* monoclinic W$_{3}$Ta$_{2}$S$_{5}$Se$_{5}$ in Cm: TM density of states N(E) averaged over approximately E$_{F}$ ± 0.4 eV 0.250 states/eV per atom
* tetragonal GaZn$_{2}$AuBa in I4mm, Ca$_{Ba}$, 1 in 5: PBEsol density of states N(E) averaged over approximately E$_{F}$ ± 0.4 eV 0.477 states/eV per atom